compound & space group & system & method & remark & ionization energy [eV] \\
\hline
monoclinic iron bismuth tin oxide (FeBi2SnO6) & P21/c & (010) facet, 9.0 Å slab & DFT (r2SCAN) & - & 4.47 \\
tetragonal AlB2N2P (100) & I-4m2 & 8.9 Å slab & TASK & - & 4.17 \\
AmCl3 & P63/m & (0001) surface, 4.1 Å film & hybrid DFT (HSE06) & - & 7.98 \\
monoclinic barium calcium silver sulfide (Ba2CaAg2S4) & C2/m & (010) facet, 4.0 Å slab & SOGGA & - & 3.89 \\
KCd2Zn2As3 & R-3m & (11-20) surface, 6.3 Å film & DFT (r2SCAN) & - & 4.50 \\
tetragonal calcium aluminum oxide (Ca3Al2O6) & I4/mmm & (101) facet, 10.8 Å slab & DFT (PBEsol) & - & 4.88 \\
CsO & Cmce & (110) surface, 15.9 Å film & DFT (r2SCAN) & - & 2.04 \\
YTaO4 & I41md & (110) surface, 12.2 Å film & rMS-RPBEl & - & 6.82 \\
tetragonal sodium cobalt oxide (Na3CoO2) & P42/mnm & (100) facet, 13.9 Å slab & HISS & - & 3.73 \\
monoclinic Pt2HfS3Se3 & Cm & two-dimensional structure, 3L & HSE06+D3 & doubtful & 6.06 \\
CdO & I4/mcm & (101) surface, 8.0 Å film & hybrid DFT (HSE06) & - & 6.00 \\
rhombohedral zinc tin fluoride (ZnSnF6) & R-3 & (10-10) facet, 7.6 Å slab & DFT (r2SCAN) & - & 8.84 \\
BaVAsO6 & P312 & (11-20) surface, 10.0 Å film & HLE16 & - & 8.94 \\
tetragonal ordered Sn0.5Ge0.25Si0.25 (110) & I-42d & 4.3 Å slab, dangling bonds saturated with H & hybrid DFT (HSE06) & - & 5.27 \\
tetragonal lanthanum gold oxide (LaAuO) & P4/nmm & (101) facet, 14.1 Å slab & AM05 & - & 3.83 \\
InBP2 & R3m & (11-20) surface, 7.3 Å film & DFT (r2SCAN) & - & 5.27 \\